Compound	System	Functional	Remark	Quadrupole coupling eQVzz/h of ⁵¹V [MHz]
4H-SiC	vanadium dopant on a Si site complexed with a Sc dopant on a Si site, 4H polytype, charge +1, spin 1/2, on the quasi-cubic site of Si and the quasi-cubic site of Si, about C1 symmetry, nucleus: V with 4 C at 1.83 to 1.93 Å, part of the defect, 5.13 Å from the atom with the most spin	PBEsol on HSE06 geometries	not checked against measurements	3.87